Q: What does r²SCAN give for La6Al3S14 (space group P3) (remark: the crystal is unstable)?
A: The energy given off on taking up solid Al is 6.07 eV per Al atom.